First-principles data

DFT-HSE06 run on CaGeN (P4/nmm) finished: calculated band-gap energy = 0.00 eV
r2SCAN+rVV10 shifted to the HSE06 gap run on hexagonal TlAs4O6Br (P6/mmm) finished: refractive index extrapolated to infinite wavelength = 2.03, high-frequency dielectric constant = 4.12, real refractive index (589 nm) = 2.09, optical birefringence (λ → ∞) = 0.128, optical anisotropy Δn (589 nm) = 0.143, Abbe's number = 25
DFT-r2SCAN run on rhombohedral Rh9WV2 (R-3m) finished: unscreened Drude plasma frequency ħω_p = 4.46 eV, unscreened plasma energy (minimum over polarisation directions) = 4.10 eV, energy of the lowest-lying plasmon = 9.98 eV, solar absorptance of an opaque sample = 31 %, T_lum (film thickness 10 nm) = 5 %, hyperbolic bandwidth = 0.00 eV
r2SCAN+U run on rhombohedral Pu3YO8 (R-3m) finished: heat of formation = -3.54 eV/atom
r2SCAN+rVV10 run on orthorhombic AgFr2I5 (Fmmm) finished: heat of formation = -0.93 eV/atom
DFT-r2SCAN run on Ra3In2MoO9 (P-3m1) finished: number of electrons in occupied 2p states per O atom = 5.1, occupied O 2p band centre relative to the VBM = -2.13 eV
DFT-r2SCAN run on orthorhombic CoVB (Pmma) finished: volume = 9.4 A^3/atom
DFT-r2SCAN run on trigonal Ca2SrCs3F9 (P-3m1) finished: average electron effective mass = 0.47 m_0
r2SCAN+U+rVV10 run on CuFeICl3 (P1) finished: heat of formation = -0.72 eV/atom
r2SCAN+rVV10 run on tetragonal Ta2S8I (I422) finished: ωp = 1.39 eV, Fermi-surface rms average of vF = 4.86 ×10⁵ m/s, ρλ = 134 ×10⁻¹⁶ Ω m², plasma frequency along the direction where it is lowest = 0.21 eV, largest principal plasma frequency = 2.39 eV, ρ0λ along the best axis = 45.9 ×10⁻¹⁶ Ω m²
DFT-r2SCAN run on AuAs2 (Pnnm) finished: unscreened Drude plasma frequency ħω_p = 5.35 eV, unscreened plasma energy (minimum over polarisation directions) = 4.91 eV, energy of the lowest-lying plasmon = 17.59 eV, solar absorptance of an opaque sample = 41 %, T_lum (film thickness 10 nm) = 18 %, hyperbolic bandwidth = 0.00 eV
DFT-r2SCAN run on tetragonal CrFeGeSe4 (P4122) finished: number of electrons in occupied 3d states per Fe atom = 6.4, iron 3d band centre (filled states only, Fermi level at zero) = -3.31 eV, number of electrons in occupied 3d states per Cr atom = 4.7, chromium 3d band centre (filled states only, Fermi level at zero) = -2.87 eV, number of electrons in occupied 4s states per Ge atom = 1.6, germanium 4s band centre (filled states only, Fermi level at zero) = -8.08 eV